DFT results

Formula, Case, Functional, Remark, Result
amorphous In-Ga-Zn oxide (In:Ga:Zn = 3:2:1), "In atom (bonded to 5 O; 3.88 Å from the defect) at an O vacancy (charge 0; the missing O was bonded to 4 In; nearest metals In at 1.7 Å, In at 2.1 Å, In at 2.1 Å, In at 2.3 Å and Ga at 3.3 Å)", r2SCAN, not checked against measurements; a learned potential made the glass; with the core hole its sign may differ, initial-state In 1s binding-energy shift (relative to its element's mean in the defect-free film) -0.18 eV; initial-state In 1s binding-energy shift (relative to the same atom without the defect) 0.07 eV
amorphous InGaZnO4 surface model (OH coverage = 6.9 nm⁻²), "band of the O-H stretch of hydrogen-bonded OH bonded to Ga and In (the higher in wavenumber of 2 such; one mode per cell) at the reacting site after the step O-H* + O-WF5* → (O)2WF4* + HF (earlier: WF6 binds at O-H and loses F as HF), A_cell = 1.2 nm²", PBEsol, "one small patch, and a learned potential made the glass; the product may have lower forms", mean length of the stretching bonds 0.987 Å